First-principles data

## hP16-B3W
r2SCAN results
5d-projected local density of states at the Fermi level per eV per tungsten atom: 0.13
2p-projected local density of states at the Fermi level per eV per boron atom: 0.038

## Ge4InNi2Y4 (space group C2/m, #12)
r2SCAN results
4d-projected local density of states at the Fermi level per eV per yttrium atom: 0.37
3d-projected local density of states at the Fermi level per eV per nickel atom: 0.39
5s-projected local density of states at the Fermi level per eV per indium atom: 0.013
5p-projected local density of states at the Fermi level per eV per indium atom: 0.17
4s-projected local density of states at the Fermi level per eV per germanium atom: 0.013
4p-projected local density of states at the Fermi level per eV per germanium atom: 0.17

## CeOs2Si2 (space group I4/mmm, #139)
r2SCAN results
5d-projected local density of states at the Fermi level per eV per cerium atom: 0.52
4f-projected local density of states at the Fermi level per eV per cerium atom: 1.67
5d-projected local density of states at the Fermi level per eV per osmium atom: 0.57
3p-projected local density of states at the Fermi level per eV per silicon atom: 0.19

## Mo5Si6V5 (space group Amm2, #38)
r2SCAN results
3d-projected local density of states at the Fermi level per eV per vanadium atom: 1.07
4d-projected local density of states at the Fermi level per eV per molybdenum atom: 0.98
3p-projected local density of states at the Fermi level per eV per silicon atom: 0.084

## Ga3PtY4 (space group Pmm2, #25)
r2SCAN results
4d-projected local density of states at the Fermi level per eV per yttrium atom: 0.95
5d-projected local density of states at the Fermi level per eV per platinum atom: 0.23
4s-projected local density of states at the Fermi level per eV per gallium atom: 0.017
4p-projected local density of states at the Fermi level per eV per gallium atom: 0.53

## Ba2Ge2Sn (space group Cmmm, #65)
r2SCAN results
5d-projected local density of states at the Fermi level per eV per barium atom: 0.30
5s-projected local density of states at the Fermi level per eV per tin atom: 0.056
5p-projected local density of states at the Fermi level per eV per tin atom: 0.42
4s-projected local density of states at the Fermi level per eV per germanium atom: 0.026
4p-projected local density of states at the Fermi level per eV per germanium atom: 0.27

## Nb5Ru4V (space group C2/m, #12)
r2SCAN results
4d-projected local density of states at the Fermi level per eV per niobium atom: 0.50
3d-projected local density of states at the Fermi level per eV per vanadium atom: 1.55
4d-projected local density of states at the Fermi level per eV per ruthenium atom: 0.47

## Cu2Mg3Pt (space group P-3m1, #164)
r2SCAN results
5d-projected local density of states at the Fermi level per eV per platinum atom: 0.19
3d-projected local density of states at the Fermi level per eV per copper atom: 0.063

## Ba5In5Sn (space group P-6m2, #187)
r2SCAN results
5d-projected local density of states at the Fermi level per eV per barium atom: 0.29
5s-projected local density of states at the Fermi level per eV per indium atom: 0.021
5p-projected local density of states at the Fermi level per eV per indium atom: 0.29
5s-projected local density of states at the Fermi level per eV per tin atom: 0.004
5p-projected local density of states at the Fermi level per eV per tin atom: 0.44

## FeSi-type SiTc
r2SCAN results
4d-projected local density of states at the Fermi level per eV per technetium atom: 1.18
3p-projected local density of states at the Fermi level per eV per silicon atom: 0.11

## Mn3Sb(PO4)6 (space group R3)
r2SCAN+U results
3d-projected local density of states at the Fermi level per eV per manganese atom: 0.098
5s-projected local density of states at the Fermi level per eV per antimony atom: 0.003
5p-projected local density of states at the Fermi level per eV per antimony atom: 0.003
3p-projected local density of states at the Fermi level per eV per phosphorus atom: 0.005
2p-projected local density of states at the Fermi level per eV per oxygen atom: 0.46

## FeGa4Rh3 (space group P4/mmm, #123)
r2SCAN results
3d-projected local density of states at the Fermi level per eV per iron atom: 0.96
4d-projected local density of states at the Fermi level per eV per rhodium atom: 0.27
4s-projected local density of states at the Fermi level per eV per gallium atom: 0.030
4p-projected local density of states at the Fermi level per eV per gallium atom: 0.11

## La2Pt3ZnGe4 (space group P-4m2)
r2SCAN results
5d-projected local density of states at the Fermi level per eV per lanthanum atom: 0.48
4f-projected local density of states at the Fermi level per eV per lanthanum atom: 0.098
5d-projected local density of states at the Fermi level per eV per platinum atom: 0.22
3d-projected local density of states at the Fermi level per eV per zinc atom: 0.011
4s-projected local density of states at the Fermi level per eV per germanium atom: 0.057
4p-projected local density of states at the Fermi level per eV per germanium atom: 0.30

## CCuLa (space group C2/m, #12)
r2SCAN results
5d-projected local density of states at the Fermi level per eV per lanthanum atom: 0.91
4f-projected local density of states at the Fermi level per eV per lanthanum atom: 0.10
3d-projected local density of states at the Fermi level per eV per copper atom: 0.077
2p-projected local density of states at the Fermi level per eV per carbon atom: 0.21

## B4Ca2CoIr2Rh2 (space group Fmmm, #69)
r2SCAN results
3d-projected local density of states at the Fermi level per eV per calcium atom: 0.15
3d-projected local density of states at the Fermi level per eV per cobalt atom: 0.76
4d-projected local density of states at the Fermi level per eV per rhodium atom: 0.28
5d-projected local density of states at the Fermi level per eV per iridium atom: 0.50
2p-projected local density of states at the Fermi level per eV per boron atom: 0.35

## PdPtBi (space group C2/m)
r2SCAN results
4d-projected local density of states at the Fermi level per eV per palladium atom: 0.28
5d-projected local density of states at the Fermi level per eV per platinum atom: 0.45
6s-projected local density of states at the Fermi level per eV per bismuth atom: 0.041
6p-projected local density of states at the Fermi level per eV per bismuth atom: 0.41

## Y2CH2 (space group P-3m1, #164)
r2SCAN results
4d-projected local density of states at the Fermi level per eV per yttrium atom: 0.11
2p-projected local density of states at the Fermi level per eV per carbon atom: 0.028
1s-projected local density of states at the Fermi level per eV per hydrogen atom: 0.009

## RuV2W (space group Fm-3m, #225)
r2SCAN results
3d-projected local density of states at the Fermi level per eV per vanadium atom: 0.35
5d-projected local density of states at the Fermi level per eV per tungsten atom: 0.22
4d-projected local density of states at the Fermi level per eV per ruthenium atom: 0.16

## ScHf2Co4Si4 (space group Immm)
r2SCAN results
3d-projected local density of states at the Fermi level per eV per scandium atom: 0.45
5d-projected local density of states at the Fermi level per eV per hafnium atom: 0.33
3d-projected local density of states at the Fermi level per eV per cobalt atom: 0.67
3p-projected local density of states at the Fermi level per eV per silicon atom: 0.20

## Co3NiPt4 (space group I4/mmm, #139)
r2SCAN results
3d-projected local density of states at the Fermi level per eV per cobalt atom: 0.97
3d-projected local density of states at the Fermi level per eV per nickel atom: 1.08
5d-projected local density of states at the Fermi level per eV per platinum atom: 0.36

## Sc2S (space group Pnma)
r2SCAN results
3d-projected local density of states at the Fermi level per eV per scandium atom: 0.86
3p-projected local density of states at the Fermi level per eV per sulfur atom: 0.040

## Ta4Mo (space group I4/mmm)
r2SCAN results
5d-projected local density of states at the Fermi level per eV per tantalum atom: 0.91
4d-projected local density of states at the Fermi level per eV per molybdenum atom: 0.98

## Mo3Nb2Ti2 (space group C2/m, #12)
r2SCAN results
3d-projected local density of states at the Fermi level per eV per titanium atom: 1.00
4d-projected local density of states at the Fermi level per eV per niobium atom: 0.78
4d-projected local density of states at the Fermi level per eV per molybdenum atom: 0.70

## C2NiSc4 (space group Cmcm, #63)
r2SCAN results
3d-projected local density of states at the Fermi level per eV per scandium atom: 0.58
3d-projected local density of states at the Fermi level per eV per nickel atom: 0.36
2p-projected local density of states at the Fermi level per eV per carbon atom: 0.19

## AgCl6Pt (space group C2/c, #15)
r2SCAN+rVV10 results
4d-projected local density of states at the Fermi level per eV per silver atom: 0.54
5d-projected local density of states at the Fermi level per eV per platinum atom: 0.064
3p-projected local density of states at the Fermi level per eV per chlorine atom: 0.18

## ordered Sr0.5Ca0.5Mg (space group P4/mmm, #123)
r2SCAN results
4d-projected local density of states at the Fermi level per eV per strontium atom: 1.03
3d-projected local density of states at the Fermi level per eV per calcium atom: 0.89

## Mn7N10Sr (space group Pc, #7)
r2SCAN results
4d-projected local density of states at the Fermi level per eV per strontium atom: 0.023
3d-projected local density of states at the Fermi level per eV per manganese atom: 0.27
2p-projected local density of states at the Fermi level per eV per nitrogen atom: 0.090

## C3NbTi2 (space group Pnma, #62)
r2SCAN results
3d-projected local density of states at the Fermi level per eV per titanium atom: 0.33
4d-projected local density of states at the Fermi level per eV per niobium atom: 0.37
2p-projected local density of states at the Fermi level per eV per carbon atom: 0.14

## AsMnNi5 (space group P4/mmm, #123)
r2SCAN results
3d-projected local density of states at the Fermi level per eV per manganese atom: 0.26
3d-projected local density of states at the Fermi level per eV per nickel atom: 0.75
4s-projected local density of states at the Fermi level per eV per arsenic atom: 0.035
4p-projected local density of states at the Fermi level per eV per arsenic atom: 0.24

## CaNi8Sc3 (space group R3m, #160)
r2SCAN results
3d-projected local density of states at the Fermi level per eV per calcium atom: 0.17
3d-projected local density of states at the Fermi level per eV per scandium atom: 0.35
3d-projected local density of states at the Fermi level per eV per nickel atom: 0.61

## Co3Ga2Zr (space group P-3m1, #164)
r2SCAN results
4d-projected local density of states at the Fermi level per eV per zirconium atom: 0.24
3d-projected local density of states at the Fermi level per eV per cobalt atom: 0.32
4s-projected local density of states at the Fermi level per eV per gallium atom: 0.017
4p-projected local density of states at the Fermi level per eV per gallium atom: 0.14

## Nb2Rh3Pt3 (space group Pmmm)
r2SCAN results
4d-projected local density of states at the Fermi level per eV per niobium atom: 0.22
4d-projected local density of states at the Fermi level per eV per rhodium atom: 0.68
5d-projected local density of states at the Fermi level per eV per platinum atom: 0.46